Crystal  System  Theory  Total spin population on the Mn atoms [electrons]  Total spin population on the N atoms [electrons]  Total spin population on the Si atoms [electrons]
beta-Si3N4  manganese-for-silicon substitution (Mn_Si), charge 0, spin 3/2, about Cs symmetry  r2SCAN on HSE06 geometries  2.66  0.24  0.10